amorphous SiO2 surface carrying 4.1 × 10¹⁴ OH/cm², band of the C-H stretch of CH bonded to two C and Ru (4 modes per cell) at the reacting site before the step O-H* + O-Ru(EtCp)* → (O)2Ru* + EtCpH (earlier: Ru(EtCp)(dmpd) binds at O-H and loses dmpd as Hdmpd; dmpd = 2,4-dimethylpentadienyl), in-plane cell area of 1.5 nm² / rev-vdW-DF2 (remark: one small patch, and a learned potential made the glass) / mean length of the bonds involved in the stretch 1.090 Å
β-Si3N4(0001) with 6.0 NH2/nm² and 6.0 NH/nm², band of the symmetric N-H stretch of weakly hydrogen-bonded NH2 bonded to Si (3 modes per cell) at the reacting site before the step N-H* + Mo(NtBu)2(NMe2)2 → N-Mo(NtBu)2(NMe2)* + HNMe2, in-plane cell area of 1.5 nm² / PBEsol / mean length of the bonds involved in the stretch 1.023 Å
bare Mo(110), band of the C-H stretch of CH3 bonded to Mo and Si (the 2nd highest in wavenumber of 3 such; one mode per cell) at the reacting site after the step SiHMe3 → SiMe3* + H*, 1.1 nm² cell / PBEsol (remark: the product may have lower forms) / mean length of the bonds involved in the stretch 1.148 Å
amorphous InGaZnO4 surface carrying 6.9 × 10¹⁴ OH/cm², band of the O-H stretch of OH bonded to Ga (one mode per cell) at the reacting site after the step O-Si(SiCl3)Cl2* + H2O → O-Si(SiCl3)Cl(OH)* + HCl (earlier: Si2Cl6 binds at O-H and loses Cl as HCl; SiCl3 = trichlorosilyl), in-plane cell area of 1.2 nm² / rev-vdW-DF2 (remark: one small patch, and a learned potential made the glass; the product may have lower forms) / mean length of the bonds involved in the stretch 0.975 Å
amorphous HfO2 with 6.7 OH per nm², band of the O-H stretch of OH bonded to two Hf (2 modes per cell) at the reacting site before the step O-H* + MoO2Cl2 → O-MoO2Cl* + HCl, 1.2 nm² cell / PBEsol (remark: one small patch, and a learned potential made the glass) / mean length of the bonds involved in the stretch 0.972 Å
Si(100)-(2×1), with one H on each dimer atom, band of the antisymmetric C-H stretch of CH3 bonded to C (12 modes per cell) at the reacting site after the step Si-H* + Mo(NtBu)2(NMe2)2 → Si-Mo(NtBu)2(NMe2)* + HNMe2, 1.2 nm² cell / rev-vdW-DF2 (remark: the product may have lower forms) / mean length of the bonds involved in the stretch 1.101 Å
adsorbate-free Ru(0001), band of the C-H stretch of CH3 bonded to N (the higher in wavenumber of 2 such; 2 modes per cell) at the reacting site before the step NMe2* → MeN=CH2* + H* (earlier: NMe2 is adsorbed alone), in-plane cell area of 1.0 nm² / r2SCAN+rVV10 / mean length of the bonds involved in the stretch 1.098 Å / Cartesian interatomic force constant along the bond 28.4 eV/Å²
adsorbate-free Ir(111), band of the antisymmetric N-C stretch of CH3 bonded to N (mixed with the rock of CH3 bonded to N; the 2nd highest in wavenumber of 3 such; one mode per cell) at the reacting site after the step Ti(NMe2)4 → Ti(NMe2)3* + NMe2*, in-plane cell area of 1.0 nm² / PBEsol (remark: the product may have lower forms) / mean length of the bonds involved in the stretch 1.461 Å
bare Rh(111), band of the C-C stretch of CH bonded to two C and Co (mixed with the bend of CH bonded to two C and Co; the higher in wavenumber of 2 such; 2 modes per cell) at the reacting site after the step CoCp(CO)2 → Co(C5H5)(CO)* + CO*, 1.0 nm² cell / PBEsol (remark: the product may have lower forms) / mean length of the bonds involved in the stretch 1.429 Å
hydroxylated α-Al2O3(0001) (15.3 bridging OH/nm²), band of the C-C stretch of CH bonded to two C and Ru (one mode per cell) at the reacting site after the step O-H* + RuCp2 → O-Ru(C5H5)* + CpH, in-plane cell area of 1.4 nm² / rev-vdW-DF2 (remark: the product may have lower forms) / mean length of the bonds involved in the stretch 1.443 Å
clean Si0.5Ge0.5(001)-2×1, band of the symmetric Si-H stretch of SiH2 bonded to two Si (one mode per cell) at the reacting site after the step Si2H6(g) → Si2H5* + H* (at the two atoms of one dimer (bare Si and bare Si)), in-plane cell area of 2.5 nm² / r2SCAN+rVV10 (remark: the product may have lower forms) / mean length of the bonds involved in the stretch 1.489 Å / Cartesian interatomic force constant along the bond 16.4 eV/Å²